{"formula": "ordered MgSe0.75Te0.25", "sg": "P3m1", "xc": "mBJ", "harmonic mean of the directional hole effective masses [mₑ]": 0.634}
{"formula": "ordered SrZr0.5Ti0.5O3", "sg": "P4/mcc", "xc": "DFT (PBE)", "remark": "doubtful", "harmonic mean of the directional hole effective masses [mₑ]": 2.173}
{"formula": "NaReO4 (sodium perrhenate)", "sg": "I4_1/a", "xc": "PBEsol+U", "harmonic mean of the directional hole effective masses [mₑ]": 2.872}
{"formula": "WHfLi2O6", "sg": "R3", "case": "+1.2% uniaxial strain parallel to [0001]", "xc": "DFT (PBE)", "harmonic mean of the directional hole effective masses [mₑ]": 2.140, "strain energy per atom [meV/atom]": 0.906, "σ_uniaxial (tensile > 0) [GPa]": 2.437}
{"formula": "rock-salt lithium iodide", "xc": "DFT-LDA", "harmonic mean of the directional hole effective masses [mₑ]": 0.717}
{"formula": "BN (boron nitride)", "sg": "P-6m2", "xc": "GLLB-SC", "remark": "doubtful", "harmonic mean of the directional hole effective masses [mₑ]": 1.662}
{"formula": "ordered W0.25Mo0.75S0.75Se1.25", "sg": "P3m1", "case": "shear strain of +4.5% between the [0001] and [1-100] directions", "xc": "DFT (PBE)", "remark": "doubtful: the gap is so narrow that the bands may be inverted", "harmonic mean of the directional hole effective masses [mₑ]": 1.111}
{"formula": "Al4InScN6", "sg": "Cm", "xc": "DFT (PBE)", "remark": "doubtful", "harmonic mean of the directional hole effective masses [mₑ]": 1.338}
{"formula": "ordered W0.25Mo0.75O3", "sg": "Pm", "case": "(001) in-plane biaxial strain of +1.5%", "xc": "rVV10", "harmonic mean of the directional hole effective masses [mₑ]": 1.881, "strain energy per atom [meV/atom]": 4.077, "avg. in-plane stress (+ = tension) [GPa]": 3.255}
{"formula": "ordered Ge0.5Si0.5O2", "sg": "P-42_1m", "xc": "DFT (PBE)", "harmonic mean of the directional hole effective masses [mₑ]": 1.382}
{"formula": "Al2YLuO6", "sg": "P-3m1", "xc": "DFT (PBE)", "harmonic mean of the directional hole effective masses [mₑ]": 1.191}
{"formula": "ordered ScIn0.5Ga0.5O3", "sg": "R3", "case": "(0001) in-plane biaxial strain of +1%", "xc": "DFT (PBE)", "remark": "doubtful", "harmonic mean of the directional hole effective masses [mₑ]": 2.811}
{"formula": "MgCdZn2S4", "sg": "Amm2", "case": "+2.4% biaxial strain in the (010) plane", "xc": "DFT (PBEsol)", "harmonic mean of the directional hole effective masses [mₑ]": 0.408, "strain energy per atom [meV/atom]": 8.621, "avg. in-plane stress (+ = tension) [GPa]": 2.799}
{"formula": "W2CuLi2O8", "sg": "P-1", "xc": "revPBE", "remark": "doubtful", "harmonic mean of the directional hole effective masses [mₑ]": 1.532}
{"formula": "In2YN3", "sg": "P-3m1", "xc": "PW91", "remark": "doubtful", "harmonic mean of the directional hole effective masses [mₑ]": 0.665}
{"formula": "TiBa2OF6", "sg": "Cc", "case": "+3% uniaxial strain parallel to [010]", "xc": "optB86b-vdW", "remark": "doubtful", "harmonic mean of the directional hole effective masses [mₑ]": 1.450}